Computed values

DFT-PBE gives CuRbTe (space group P4/nmm, no. 129) (biaxially strained by +1% in the (001) plane) a lattice constant a of 4.769 Å and a lattice constant c of 8.068 Å.